First-principles data

| crystal | symmetry | system | functional | remark | result |
|---|---|---|---|---|---|
| HfZrO4 | Pc | La on Zr's site, polar orthorhombic phase, Hf and Zr in alternate (001) planes, charge +1, spin 1, about C1 symmetry, nucleus: Zr with 7 O at 2.02 to 2.28 Å, 7.23 Å from the atom with the most spin | PBEsol on HSE06 geometries | a lower, rearranged state exists; the defect's images may have set the spin's place; the isotropic part lacks core polarization | ⁹¹Zr anisotropic hyperfine coupling constant b (A∥ = a + 2b) -0.46 MHz |
| α-cristobalite SiO2(101) with 4.9 single silanols per nm² | - | band of the antisymmetric Si-C stretch of CH3 bonded to Si (mixed with the rock of CH3 bonded to Si; one mode per cell) at the reacting site after the step O-H* + SiMe3(NMe2) → O-SiMe3* + HNMe2, 1.6 nm² cell | r2SCAN+rVV10 | the product may have lower forms | avg. bond length (stretching bonds) 1.861 Å; Cartesian force constant of the bonded pair projected onto the bond axis 15.1 eV/Å² |
| gas-phase oxidative addition Rh(MeCp) + PH3 → RhH(MeCp)(PH2) | - | - | PBE0-D3(BJ)//ωB97X-D3(BJ) | the same calculation in ωB97M-V missed its lab check on transition metals' reaction enthalpies | 298 K reaction enthalpy -194.3 kJ mol⁻¹ |
| tetragonal SrTiO3 | I4/mcm | Ir on Ti's site, charge +2, spin 3/2, about C1 symmetry, nucleus: Sr with 12 O at 2.66 to 2.83 Å, 3.37 Å from the atom with the most spin | PBEsol on HSE06 geometries | some of the distortion may be the host's own | electric quadrupole coupling constant of strontium-87 13.5 MHz; Voronoi spin population of the atom 0.006 electrons |
| monoclinic HfO2 | P21/c | Sn on Hf's site next to Ta on Hf's site, charge 0, spin 1/2, about C1 symmetry, nucleus: Sn with 7 O at 2.05 to 2.44 Å, part of the defect and with the most spin | HSE06 | this charge is never the stable one | Voronoi spin population of the atom 0.379 electrons; spin-up minus spin-down s occupation in the atom's PAW sphere 0.500 electrons; p contribution to the site's PAW-sphere spin magnetisation 0.036 electrons; Nd↑ − Nd↓ in the atom's PAW sphere -0.001 electrons; atomic f spin population ρf (PAW sphere) 0.003 electrons |
| P-4m2 Si3Ge with 7.5×10²⁰ O atoms/cm³ occupying 6.25% of the Ge positions | - | ordered alloy, periodic array of neutral dopants, at the undoped r2SCAN lattice, site symmetry mm2, no spin-orbit coupling | TASK on r2SCAN geometries | not checked against measurements | doping-induced conduction band edge shift (aligned at the host cores) 0.222 eV; band-unfolding weight of the CBM state 84 %; fraction of the conduction band edge state on oxygen 3.3 % |
| low-density non-crystalline InGaZnO4 (mass density 4.75 g/cm³) | - | O atom (bonded to 1 In, 1 Ga and 1 Zn; 2.98 Å from the defect) at an O vacancy holding two H (charge 0; as two H on metals; the missing O was bonded to 1 In and 3 Zn; nearest metals Zn at 1.8 Å, In at 1.9 Å, Zn at 2.0 Å, Zn at 3.2 Å and Zn at 3.2 Å) | HSE06 on r2SCAN geometries | such values missed their lab check; a learned potential made the glass; includes a lasting rearrangement of the glass | C_Q(¹⁷O) 4.41 MHz |
| non-crystalline In–Ga–Zn oxide with [In]:[Ga]:[Zn] = 10:1:1 | - | O atom (bonded to 2 In and 1 Ga; 3.19 Å from the defect) at interstitial H (charge +1; as a hydroxyl; nearest metals In at 2.8 Å, Zn at 2.8 Å, In at 2.9 Å, Ga at 3.4 Å and In at 3.7 Å) | r²SCAN | not checked against measurements; a learned potential made the glass; includes a lasting rearrangement of the glass; without the cell's charged background, about 0.2 eV higher per unit of positive charge; with the core hole its sign may differ | initial-state O 1s core-level shift (CLS) from the mean O binding energy in the defect-free film 0.26 eV; initial-state O 1s core-level shift (CLS) from the same atom's binding energy in the pristine structure 0.59 eV |
| beta-silicon carbide | - | Co_Si center, N↑ − N↓ equivalent to 4 μB at q = -1 and 3 μB at q = -2 | HISS | the spin is unsure; this method missed its lab check | (−/2−) CTL above the VBM 2.05 eV; (−/2−) CTL below the CBM 0.70 eV |
| amorphous HfOF2 | - | reaction Hf* + F* + C2H6(g) → Hf(C2H5)* + HF(g) at a top Hf atom (originally bonded to 6 F), simulation cell with a 1.39 nm² cross-section parallel to the surface | r2SCAN+rVV10 | not checked against measurements; a state may be metastable; one site of one small amorphous model | ΔE_uptake of the ligand 2.39 eV |
| (-111)-oriented monoclinic ZrO2 after surface hydroxylation (4.5 × 10¹⁴ OH/cm² in bridging sites) | - | I atom (bonded to Hf; one of 2 alike) of intact adsorbed HfI4, surface coverage 0.75 nm⁻² | PBEsol ΔSCF on r2SCAN+rVV10 geometries | its lab check passed, but had no case like this; a bond of the surface opens | I 3d5/2 core-level binding energy (CLBE, from the surface's pre-adsorption vacuum level, aligned to one measured peak) 623.45 eV |
| wurtzite aluminum nitride | - | Zr_Al–Ti_Al, charge 0, spin 1, about Cs symmetry, nucleus: Zr with 5 N at 2.03 to 2.70 Å, part of the defect, 2.81 Å from the atom with the most spin | r2SCAN on HSE06 geometries | not checked against measurements; the ground state is unsure; the sign means little, as η is near 1 | CQ(⁹¹Zr) 32.1 MHz |